Calculated properties

| Formula | Space group | Functional | Hole mass (harmonic mean over directions) [m_e] |
|---|---|---|---|
| Zn6S3Se2Te | R3m, No. 160 | r2SCAN | 0.329 |